When an In atom (neighbours O at 2.06, 2.12, 2.18, 2.31 and 2.63 Å; H at 1.76 Å; nearest metal Ga at 3.12 Å; 1.76 Å from the defect) at an O vacancy with two H 2.2 and 4.7 Å away (charge +2; as one H on metal and a hydroxyl; the missing O was bonded to 2 In, 1 Ga and 1 Zn; the metals nearest to the vacant site are Zn at 2.0 Å, Ga at 2.1 Å, In at 2.5 Å, In at 2.9 Å and Ga at 3.2 Å) in a-InGaZnO (In:Ga:Zn = 1:2:1) is calculated with r2SCAN (remark: not checked against measurements; a learned potential made the glass; without the cell's charged background, about 0.2 eV higher per unit of positive charge; with the core hole its sign may differ), the initial-state In 1s core-level binding energy shift relative to the In average in the defect-free film is 0.20 eV and the initial-state indium 1s core-electron binding energy minus that of the same atom without the defect is 0.28 eV.

When an ordered monolayer of the phosphonic acid C8H19O3P (R-PO(OH)2 → RPO3* + H2, R = octyl) on clean Ag(111) (4.63 molecules per nm², 1 per cell) is calculated with r2SCAN+rVV10 on rev-vdW-DF2 geometries (remark: this kind of calculation missed its lab check; such changes were mostly too negative), the coating-induced work function change is 0.70 eV.